Calculations on Cd4Te2SeS in I-42m with HSE06+D3 yield an atomic volume of 30 A^3/atom.